{"compound": "H–Si(100)(2×1) with one Si–H bond per dimer atom", "system": "band of the bend of CH bonded to two C and Hf (mixed with the C-C stretch of CH bonded to two C and Hf; the 3rd highest in wavenumber of 6 such; 6 modes per cell) at the reacting site after the step Si-H* + Hf(MeCp)2Me(OMe) → Si-Hf(MeCp)2(OMe)* + CH4, 1.2 nm² cell", "method": "PBEsol", "remark": "not checked against measurements; the product may have lower forms; rough, from few k-points", "IR intensity per cell summed over both in-plane directions [km/mol]": 32}
{"compound": "H3O⁺-assisted cleavage of the Si–O bond by HF in water for the Si(OH)3-OSi(OH)2F cluster model of SiO2", "system": "3 further explicit waters, etchant at 1 mol/L, its parts already together, associative path", "method": "ωB97M-V/SMD//B3LYP-D4", "remark": "this method missed its lab check", "electronic energy ΔE of the product complex referenced to the free reactants [kJ/mol]": -71.2}
{"compound": "monoclinic HfO2", "space_group": "P21/c", "system": "Sn on Hf's site next to interstitial H, net spin 0 μB at charge -1 and 1 μB at charge -2, in a metastable form at charge -1", "method": "HSE06 + one-dimensional multiphonon theory", "remark": "one charge is never the lowest (negative U); the pair isn't bound at some charges; from an extrapolated curve; such values missed their lab check badly, and real capture can be far faster", "σ_n (direct multiphonon, 300 K, q = -1) [cm²]": 1.4e-16, "σ_n (direct multiphonon, 150 K, q = -1) [cm²]": 3.2e-17, "σ_n (direct multiphonon, 450 K, q = -1) [cm²]": 2.7e-16, "C_n (300 K, direct multiphonon capture, defect charge q = -1 before capture) [cm³/s]": 1.3e-09, "E_a of the electron capture cross section around 300 K, defect initially in charge state -1 [eV]": 0.05}
{"compound": "α-cristobalite SiO2(101) with 4.9 Cl per nm²", "system": "C atom (in CH3; bonded to 3 H, and to Si of the surface) of reacted AlMe3 (split into C2H6AlCl (with Cl from the slab, with no bond to the surface) and CH3 (on Si)), coverage 0.61 per nm²", "method": "r²SCAN+rVV10", "remark": "other products may be lower", "C-H bond distance [Å]": 1.09, "C(adsorbate)-Si(surface) bond distance [Å]": 1.83, "height z (z = 0 at the top heavy atom of the adsorbate-free surface) [Å]": -0.6}
{"compound": "O-decorated V_As near the interface between Al2O3 and cation-terminated In0.5Ga0.5As(001)", "system": "2.0 Å into the In0.5Ga0.5As from interface 1, the upper cation-terminated (001) face of In0.5Ga0.5As against Al2O3", "method": "HSE06", "remark": "one site in one model", "net spin magnetic moment in charge state -1 [μ_B]": 0.00, "d(O–Ga), shortest bond of the O atom, q = -1 [Å]": 1.870, "atomic charge of O in the intrinsic atomic orbital basis, charge state -1 [e]": -0.81}
{"compound": "Si–N bond-breaking reaction between OH⁻ and a cluster mimicking silicon nitride (Si(OH)3-NHSiH3) under aqueous conditions", "system": "4 further explicit waters, etchant at 1 mol/L, associative path", "method": "ωB97M-V/C-PCM//B3LYP-D4", "remark": "this method missed its lab check", "Gibbs energy change ΔG for forming the prereaction complex from the separated reactants at 25 °C [kJ/mol]": -17.7, "Gibbs free energy difference ΔG at 25 °C of transition state 1 (Si-O formation accompanied by H transfer) with respect to the sum of the isolated reactants [kJ/mol]": 41.8, "Gibbs free energy at 25 °C of adduct intermediate Int1 referenced to the infinitely separated reactants [kJ/mol]": 12.2, "G_rel of the 2nd TS (H transfer, 25 °C, reference: reactants at infinite separation) [kJ/mol]": 43.3, "Gibbs free energy of the second intermediate (adduct) relative to the separated reactants at 25 °C [kJ/mol]": 29.1, "ΔG of the product complex vs. separated reactants (25 °C) [kJ/mol]": -43.5}
{"compound": "Ru at the coincidence boundary between Ir (111) and Ti (0001)", "system": "substituting on the most compressed Ir site, one solute atom per 1.02 nm², matched at 16:13 surface cells, rotated by 13.9°, Ti strained by 2.7% and 2.7%", "method": "r2SCAN", "remark": "not checked against measurements; an idealized interface, with no sites tried inside the Ti; the interface's composition is only metastable; a lower structure may exist", "energy change on moving the solute from a substitutional site in bulk Ir to the segregation site [eV]": 0.04}
{"compound": "cubic diamond (carbon)", "system": "S_C-C_i associate, charge +2, C1 symmetry, local vibrational mode: the 2nd highest of 3 found about its light atoms, mostly of atoms other than the defect's C", "method": "r2SCAN", "fractional contribution to the mode kinetic energy from one C neighbor 1.30 Å from the defect's C": 0.44, "mode kinetic energy fraction on the larger contributor of 2 nearby C atoms": 0.36, "fraction of the mode's kinetic energy on a nearby C atom (smaller contribution of 2 such atoms)": 0.09, "fractional contribution to the mode kinetic energy from one C neighbor 1.45 Å from the defect's C": 0.04}
{"compound": "Ni(C3H4N2)3(H2O)3²⁺ (aq)", "system": "octahedral, triplet, ligand bound by 3 ring N, protonated at ring N ×3; ligand, in any protonation state: imidazole", "method": "B3LYP-D4/C-PCM with no outer waters", "bond distance between the nickel centre and the N donor in the ligand ring [Å]": 2.062, "Ni–O_w bond distance [Å]": 2.165}
{"compound": "amorphous GaZnO_x (Ga/Zn = 2/1)", "system": "O atom (bonded to 2 Ga and 1 Zn; 3.73 Å from the defect) at an O vacancy with one H 2.5 Å away (charge -1; as H on metal; the missing O was bonded to 2 Ga and 2 Zn; the metals nearest to the vacant site are Zn at 1.6 Å, Ga at 2.1 Å, Ga at 2.2 Å, Zn at 2.4 Å and Ga at 3.6 Å)", "method": "r2SCAN", "remark": "such values missed their lab check; a learned potential made the glass; metals trap two of the electrons; the sign means little, as η is near 1", "oxygen-17 quadrupolar coupling C_Q [MHz]": -4.52, "quadrupole asymmetry parameter η": 0.95}
{"compound": "lone Co adatom on the Ga-alloyed Cu(100) surface, with Ga in 25% of top-layer sites", "method": "transition-state theory on r²SCAN+rVV10", "remark": "not checked against measurements; the added element's arrangement is assumed; the prefactor is assumed, and may be tenfold off", "exchange frequency per pathway with a surface atom at 25 °C [s⁻¹]": 60, "exchange frequency per pathway with a surface atom at 100 °C [s⁻¹]": 8900, "exchange frequency per pathway with a surface atom at 250 °C [s⁻¹]": 2.7e+06, "exchange frequency per pathway with a surface atom at 400 °C [s⁻¹]": 6.3e+07}
{"compound": "aqueous cleavage of the Si-As bond of SiH2(OH)-AsH2 (a cluster model of arsenic-doped silicon) by OH⁻ with N(CH3)4⁺", "system": "3 further explicit waters, etchant at 1 mol/L, its parts already together, associative path", "method": "ωB97M-V/SMD//B3LYP-D4", "remark": "this method missed its lab check", "ΔG‡ component at 25 °C from the electronic energy in vacuum [kJ/mol]": 11.9, "implicit solvation contribution to the free energy barrier at 25 °C [kJ/mol]": 41.8, "zero-point vibrational energy (ZPVE) contribution to the Gibbs energy of activation at 25 °C [kJ/mol]": -5.2, "finite-temperature enthalpy correction to the Gibbs free energy barrier (without ZPVE) at 25 °C [kJ/mol]": -6.3, "−TΔS‡ at 25 °C [kJ/mol]": 17.6}
{"compound": "GaN(10-10) with each surface Ga terminated by one F and each surface N by one H", "system": "etch step *Ga + *NH + HF(g) + HF(g) → *Ga-F + *NH-H + HF(g) (HF splitting its H-F bond over Ga and NH, with a second HF as the proton's relay), 0.99 nm² cell", "method": "r²SCAN+rVV10", "remark": "the product has a lower form", "position of the slab's highest occupied electronic level after the step and loss of any gaseous product (vacuum level set to zero) [eV]": -8.24, "bottom of the slab's unoccupied states relative to vacuum at the end of the step, with any evolved gas removed [eV]": -5.41, "Δμ per cell along the outward normal (final minus initial surface, any gaseous product removed) [e Å]": -0.08}
{"compound": "adsorbate-free Ir(111) surface", "system": "ordered monolayer of the thiol C6HF5S (R-SH → RS* + ½ H2, R = pentafluorophenyl), 3.93 molecules per nm², 2 per cell", "method": "r²SCAN+rVV10 on rev-vdW-DF2 geometries", "remark": "not checked against measurements; a thicker slab probably binds a little more strongly", "SAM formation energy per molecule vs the unfunctionalized surface and gas-phase precursor (negative if exothermic) [eV]": -2.01}
{"compound": "the transition state of the gas-phase protolysis RhF6 + HN(CH3)2 → Rh(N(CH3)2)F5 + HF", "system": "quartet path", "method": "ωB97X-D3(BJ)", "magnitude of ν_imag [cm⁻¹]": 197, "Hirshfeld charge of the first reactant fragment [e]": -0.36, "α minus β electron population on the first reactant's atoms": 2.06}
{"compound": "ligand-exchange intermediate for HfHI3(g) + BH3(g) → HfH2I2(g) + BH2I(g)", "system": "singlet, with both the old and the new bonds", "method": "ωB97X-D3(BJ)", "d(B–I) for the bond formed by the reaction [Å]": 2.30, "B-I MBO (bond formed on reaction)": 0.75}
{"compound": "gas-phase reaction Mo(cyclo[CH2CHCHCHCHCHCH])(CO)2 + Si(OH)(OSiH3)3 → MoH(OSi(OSiH3)3)(cyclo[CH2CHCHCHCHCHCH])(CO)2", "system": "second reactant: a molecular model of a lone silanol; surface modeled: silica", "method": "r²SCAN-D4//ωB97X-D3(BJ)", "remark": "not checked against measurements", "ΔH‡(298 K) relative to separated reactants on the singlet surface [kJ/mol]": -30.7}
{"compound": "the gas-phase ligand exchange Rh(CH2CHCH2)3 + Al(N(CH3)2)3 → Rh(CH2CHCH2)2(N(CH3)2) + Al(CH2CHCH2)(N(CH3)2)2", "method": "r²SCAN-D4//ωB97X-D3(BJ)", "remark": "not checked against measurements", "TS enthalpy at 298 K relative to separated reactants (singlet pathway, step 1 of 2) [kJ/mol]": 52.7}
{"compound": "gallium monoarsenide (GaAs)", "system": "O_As-H_i associate, charge 0, C3v symmetry, local vibrational mode: the 2nd highest of 4, shared by the defect's O and H, 2-fold degenerate", "method": "PBEsol at r²SCAN's lattice", "remark": "the cell may be too small", "harmonic wavenumber for a supercell of 64 lattice sites with single-k-point sampling [cm⁻¹]": 445}
{"compound": "adsorbate-free Mo(110)", "system": "one impact of a neutral 25 eV Ne atom, incident along the normal, aimed at a point 0.1 Å from the highest Mo atom, on a line that passes 0.10 Å from Mo at the top and 1.47 Å from Mo 2.1 Å below the top, slab at 0 K", "method": "r²SCAN molecular dynamics", "remark": "one trajectory, not a mean", "kinetic energy of the remaining atoms at the end of the simulation (297 fs) [eV]": 4.13, "final potential energy gain after 297 fs [eV]": 6.02, "energy lost to the surrounding solid (modeled as damping) by the end of the simulation at 297 fs [eV]": 2.97}
{"compound": "the gas-phase ligand exchange NbCl5 + In(CH3)3 → Nb(CH3)Cl4 + In(CH3)2Cl", "method": "CCSD(T)//ωB97X-D3(BJ)", "remark": "not checked against measurements", "enthalpy change from reactants to products at 298 K [kJ/mol]": -42.4}
{"compound": "reaction Ru(acac)2(CO)2* + O* → Ru(acac)(CO)2* + CH3C(O)2CHC(CH3)O* on Ru(0001) precovered with 7.5 O per nm²", "system": "1.59 nm² cell, acac: acetylacetonate", "method": "RPBE//rev-vdW-DF2", "remark": "the barrier may be too low, as DFT didn't follow the whole path; DFT didn't follow the whole path", "barrier height from the separately adsorbed reactants [eV]": 2.37}
{"compound": "N2H4 adsorbed on Rh(211) already carrying 5.6 Cl adatoms per square nanometre", "system": "1.07 nm² cell", "method": "RPBE//rev-vdW-DF2", "remark": "the same calculation in rev-vdW-DF2 missed its lab check on clean surfaces", "binding energy to the surface (negative if bound) [eV]": -1.00, "adsorption energy relative to that on the clean surface (positive = destabilized) [eV]": -0.07}
{"compound": "gas-phase protolysis Ti(CH3)2Cp2 + N2H4 → Ti(NH2NH)(CH3)2Cp + CpH", "method": "ωB97M-V//ωB97X-D3(BJ)", "κ_Eck at 100 °C for the highest-lying TS": 4.8, "κ_Eck at 200 °C for the highest-lying TS": 2.4, "κ_Eck at 300 °C for the highest-lying TS": 1.8, "κ_Eck at 400 °C for the highest-lying TS": 1.5}
{"compound": "anatase TiO2 with 3 Sb for Ti and 1 Li for Ti in 16 formula units", "system": "lowest arrangement found, stress-free", "method": "PBEsol", "remark": "the same calculation in r2SCAN+rVV10 missed its lab check; the rutile cell can't hold a distortion that may lower it; these methods wrongly put other TiO2 phases below rutile", "total energy with respect to the rutile phase [meV per formula unit]": 16.1}
{"compound": "amorphous InGaO_x (In/Ga = 1/5)", "system": "nearest metal to an H on metal at an O vacancy holding one H (charge +1)", "method": "r2SCAN", "remark": "such values missed their lab check; a learned potential made the glass; some sites aren't minima in HSE06; some sites include a lasting rearrangement of the glass", "average absolute value of e²qQ/h (C_Q) for ⁷¹Ga at 24 such sites occupied by gallium [MHz]": 18.9, "⁷¹Ga QCC magnitude (C_Q), min. of 24 sites where the metal is Ga [MHz]": 7.3, "greatest absolute value of e²qQ/h (C_Q) for ⁷¹Ga among 24 such sites occupied by gallium [MHz]": 36.4, "standard deviation (1σ) of the magnitude of the ⁷¹Ga quadrupolar coupling constant C_Q over 24 sites where that atom is Ga [MHz]": 7.3, "average magnitude of ⁷¹Ga C_Q in GaO_3H_1 environments (16 sites) [MHz]": 19.8, "average magnitude of ⁷¹Ga C_Q in GaO_4H_1 environments (8 sites) [MHz]": 17.2}
{"compound": "clean MgO(100) surface with an adsorbed Mg_6 cluster", "system": "lowest form found, unreacted with the surface", "method": "rev-vdW-DF2", "remark": "the same calculation in r2SCAN+rVV10 missed its lab check; a larger cell may hold a lower, longer shape", "cluster binding energy per atom vs. separated adatoms on the surface (positive = bound) [eV]": 0.21, "detachment energy of one atom to an isolated adatom [eV]": 0.30, "formation energy per atom relative to the bulk metal [eV]": 0.80, "binding energy per atom relative to free atoms (positive = bound) [eV]": 0.57, "dissociation energy into adsorbed 4-atom and 2-atom clusters [eV]": 0.58, "dissociation energy into adsorbed 3-atom and 3-atom clusters [eV]": 0.78}
{"compound": "the aqueous cleavage of the Ge-H bond of GeH3-H by water (helped by NH3)", "system": "3 further explicit waters, etchant at 1 mol/L, direct path with no adduct", "method": "ωB97M-V/SMD//B3LYP-D4", "remark": "this method missed its lab check; the change with temperature is unreliable; ωB97M-V's barriers for Ge and SiGe are far above those from measured etch rates", "Gibbs energy of activation at 80 °C taken as the largest increase from the reactants or any preceding minimum [kJ/mol]": 158.8, "log10(k_Eyring/s⁻¹) per bond at 80 °C with 1 mol/L etchant": -10.6}
{"compound": "amorphous phase of In-Ga-Zn-O with 1:1:2 cation stoichiometry", "system": "O atom (neighbours Ga at 1.81 Å (which has 4 O), Ga at 1.99 Å (4 O), In at 2.13 Å (4 O); 2.36 Å from the defect) at an O vacancy with one H 2.2 Å away (charge -1; as H on metal; the missing O was bonded to 2 Ga and 1 Zn; the metals nearest to the vacant site are Ga at 1.6 Å, Zn at 1.7 Å, Ga at 2.7 Å, Zn at 3.1 Å and Zn at 3.2 Å)", "method": "HSE06 on r²SCAN geometries", "remark": "such values missed their lab check; a learned potential made the glass; metals trap two of the electrons, and in HSE06 such forms are almost never as stable as charge +1; includes a lasting rearrangement of the glass", "oxygen-17 quadrupolar coupling C_Q [MHz]": 4.96, "quadrupole asymmetry parameter η": 0.40}
{"compound": "interstitial H in amorphous In-Ga-Zn oxide (In:Ga:Zn = 10:1:1)", "system": "177-atom sample no. 6", "method": "DD-PBE0 + transition-state theory with r²SCAN prefactors", "remark": "a learned potential made the glass; the activation energy is too high, to judge by measurements", "log10 of the diffusion prefactor in cm²/s (charge +1, 100 to 400 °C)": -1.6}
{"compound": "Cl on O's site in amorphous In-Ga oxide (In:Ga = 1:2)", "system": "at an O site originally bonded to Ga at 1.87 Å, Ga at 1.88 Å, Ga at 2.04 Å", "method": "HSE06 (relaxed in HSE06)", "remark": "a learned potential made the glass; not checked against measurements; one site in one model", "Fermi level, counted upwards from the conduction band minimum, at which the ion takes two electrons and parts into a neutral O vacancy and a distant ion (charge +1) [eV]": 0.55}
{"compound": "HfZrO4", "space_group": "Pc", "system": "La on Hf's site next to Y on Zr's site, polar orthorhombic phase, Hf and Zr in alternate (001) planes, charge -1, spin 1/2, about C1 symmetry, nucleus: Y with 7 O at 2.16 to 2.37 Å, part of the defect, 6.97 Å from the atom with the most spin", "method": "DD-PBE0 on HSE06 geometries", "remark": "this charge is never the stable one; the defect's images may have set the spin's place", "net unpaired spin inside the atomic Voronoi polyhedron [electrons]": 0.000}